4H-CSi, Cr at the C position (Cr_{C}), 4H phase, k site of the C sublattice, charge state 0, spin moment 2 μ_B per defect, Cr relaxed off-center as in a vacancy–interstitial complex, averaged over crystal directions by PBEsol (partly with r2SCAN force constants) + T-matrix and Boltzmann transport (remark: the same calculation in r2SCAN missed its lab check; leaves out scattering by the defect's spin or reorientation; from a small supercell, whose images affect the defect strongly) -> lattice heat conductivity for 1 × 10¹⁷ defects per cubic centimetre at 300 K 422 W/(m·K), 300 K lattice thermal conductivity at a defect density of 1E18 cm-3 400 W/(m·K), phonon thermal conductivity at 300 K and a defect density of 1 × 10¹⁹ cm⁻³ 298 W/(m·K), lattice thermal conductivity at 300 K for a defect concentration of 1 × 10²⁰ cm⁻³ 149 W/(m·K)